Calculated properties

According to HISS+SOC, a (1 0 0)-oriented surface of Cd₃STe₂ (space group Imm2) (thickness t = 11.1 Å) has a theoretical smallest direct gap of 2.343 eV.